[HSE06] low quartz (silicon dioxide), P at an interstitial site, ground-state configuration along the migration path (remark: a rival form or path lies close; not checked against measurements): min eig(Pij), elastic dipole tensor, q = -1, EF − E_VBM = 0 (positive for expansion) = -0.2 eV, intermediate principal value of the force dipole tensor (elastic dipole, positive for dilation of the crystal) in the -1 charge state, EF at the valence band top = 10.6 eV, largest elastic dipole eigenvalue at charge -1, Fermi energy at the valence-band maximum (positive if the lattice expands) = 13.8 eV
[r²SCAN] h-boron nitride (P6₃/mmc), Al incorporated on the B sublattice, 0 charge state, lattice parameters fixed at experimental values: N Bader charge (mean of 3 atoms, 1.7 Å from defect centre) = -2.25 e, net Bader charge of one nitrogen atom located 2.1 Å from the centre of the defect = -2.30 e, B Bader charge (mean of 7 atoms, 2.7 Å from defect centre) = 2.22 e, B Bader charge (mean of 2 atoms, 2.8 Å from defect centre) = 2.21 e, N Bader charge (mean of 2 atoms, 3.0 Å from defect centre) = -2.22 e, net Bader charge of one nitrogen atom located 3.5 Å from the centre of the defect = -2.22 e
[r2SCAN-D4//ωB97X-D3(BJ)] dissociation of ZrOI into ZrI and O in the gas phase (remark: not checked against measurements; a ground state's spin is unsure): bond cleavage energy at 0 K = 7.82 eV
[HSE06 on r2SCAN geometries] InGaZnO₄ in a low-density amorphous state at 5.24 g/cm³, O atom (bonded to 1 In, 1 Ga and 1 Zn at 1.82 to 2.06 Å), non-defective cell, melt-quench realization 1 (remark: such values missed their lab check; a learned potential made the glass): oxygen-17 quadrupolar coupling C_Q = 5.63 MHz
[a mean-field microkinetic model on rev-vdW-DF2 (worse than guessing on published processes)] thermally driven atomic layer deposition of RhSi on RhSi(011) (MnP prototype, b < a < c, Si termination) with the [RhCl(PF₃)₂]2 half-cycle followed by the SiH₂I₂ half-cycle, doses: 10 Pa for 2 s then 100 Pa for 10 s, with 5 s purges (remark: this model missed its lab check; growth from the precursor alone may be false; some by-products' volatility is assumed; saturation is unsure, as dense layers rebuild the surface; no growth of RhSi; that may be false, as this functional puts deposition too far uphill; not yet steady): net Rh GPC at 100 °C = 0.00 atoms/nm², net Si GPC at 100 °C = 0.00 atoms/nm²
[harmonic transition-state theory on rev-vdW-DF2] the reaction CH2NH* → CH2* + NH* on Si-terminated IrSi(011) (axes b < a < c) (remark: this method missed its lab check on barriers): log10 of the rate constant of the forward reaction in s⁻¹ at 200 °C = -3.2, log10 of the rate constant of the forward reaction in s⁻¹ at 300 °C = -0.2, log10 of the rate constant of the forward reaction in s⁻¹ at 400 °C = 1.9, log10 of the reverse reaction rate per site in s⁻¹ at unit coverages and 300 °C = 3.4, log10 of the reaction probability per incident gas molecule at 300 °C = -4.1
[RPBE] interfacial Al in the Cu(111)/Ti-TiN(111) coincidence interface (Ti-terminated TiN), one solute per 0.66 nm² of interface, lattice-matched at 4:3 surface cells with a 30° twist, mismatch strain of -2.4% and -2.4% taken up by TiN (remark: the same calculation in r2SCAN missed its lab check; an idealized interface, with no sites tried inside the TiN; the conductor would break within itself first): Rice-Wang embrittlement energy per solute atom, signed negative for embrittlers and positive for cohesion enhancers, solute ending up on the Cu fracture surface = 0.13 eV
[LAK on r2SCAN geometries] a-InZnO (In:Zn = 1:5), O atom (neighbours Zn at 1.93 Å (which has 4 O), Zn at 1.93 Å (4 O), In at 2.01 Å (4 O); 2.78 Å from the defect) at an O vacancy holding one H (charge +1; as H on metal; the missing O was bonded to 3 In; nearest metals In at 2.1 Å, In at 2.2 Å, In at 2.9 Å, In at 3.5 Å and Zn at 3.6 Å) (remark: such values missed their lab check; a learned potential made the glass): oxygen-17 quadrupolar coupling C_Q = 4.58 MHz, asymmetry parameter of the nuclear quadrupole interaction = 0.33
[optB88-vdW//rev-vdW-DF2] the reaction H2O* + I* → HI* + OH* on Ni/Si-terminated NiSi(111) (remark: not checked against measurements): reaction energy relative to isolated adsorbed species, without coadsorbate interactions = 0.41 eV
[r²SCAN] Si2N2O (Cmc21), N on O's site next to a vacancy of O, charge -1 (remark: such values missed their lab check; the frozen core may make Si's shifts 10 to 20% too large): Si 2p ΔBE (initial state, defective minus perfect crystal, 2-atom average at 1.8 Å from the defect center) = -0.61 eV, Si 2p ΔBE (initial state, defective minus perfect crystal, 2-atom average at 2.3 Å from the defect center) = -1.77 eV, Si 2p binding energy shift relative to defect-free bulk in the initial-state approximation (single atom 3.7 Å from the defect centre) = -0.54 eV
[LAK on r2SCAN geometries] amorphous multicomponent oxide with In, Ga and Zn cations in a mole ratio of 2:2:1, Zn atom (bonded to 4 O at 1.92 to 2.07 Å), non-defective cell, melt-quench realization 1 (remark: such values missed their lab check; a learned potential made the glass): ⁶⁷Zn quadrupole coupling C_Q (eQV_zz/h) = 18.5 MHz
[r2SCAN + T-matrix and Boltzmann transport] wurtzite zinc(II) oxide (P6₃mc), vacancy on the Zn sublattice, direction-averaged, q = -2, n_def = 1e20 cm⁻³, carrier-phonon scattering not included (remark: this method missed its lab check on dopants that give free carriers; the defect's scattering is probably a little low; a lower structure may have been missed; this charge state may not be the stable one; rough, as an atom is too loosely held to be harmonic): phonon thermal conductivity kph at 300 K for a Casimir length of 20 nm = 7.93 W m⁻¹ K⁻¹, phonon thermal conductivity kph at 300 K for a Casimir length of 100 nm = 12.4 W m⁻¹ K⁻¹, phonon thermal conductivity kph at 300 K for a Casimir length of 1000 nm = 17.0 W m⁻¹ K⁻¹
[scalar-relativistic Hartree-Fock] neutral F atom interacting with a neutral Ir atom in vacuum, ΔE = E_pair − ΣE_atom, lowest electronic state identified (remark: not checked against measurements): interatomic potential at 0.5 Å = 1024.2 eV, interatomic potential at 0.6 Å = 552.0 eV, interatomic potential at 0.7 Å = 306.5 eV
[LAK on r2SCAN geometries] a-GaZnO (Ga:Zn = 5:1), O atom (bonded to 3 Ga; 2.94 Å from the defect) at interstitial H (charge -1; as H on metal; nearest metals Ga at 1.6 Å, Ga at 2.1 Å, Ga at 3.0 Å, Ga at 3.1 Å and Zn at 3.3 Å) (remark: such values missed their lab check; a learned potential made the glass; usually not the lowest form at this charge; includes a lasting rearrangement of the glass): oxygen-17 quadrupolar coupling C_Q = 5.34 MHz
[rev-vdW-DF2] Al(CH3CH(CH2)CH3)3 adsorbed on Al/Sc-terminated Al3Sc(111) (remark: this method missed its lab check): adsorption energy, with more negative values meaning stronger binding = -1.57 eV, E_form (ref. Al(s), CH₄(g), H₂(g)) = 6.23 eV
[r2SCAN + transition-state theory with r2SCAN vibrations] CaSi₂ (calcium disilicide) (R3̄m), Ca vacancy (remark: this method missed its lab check on diffusion in compounds): base-10 logarithm of the point-defect diffusivity (cm²/s) at 300 °C for migration within the basal plane = -12.1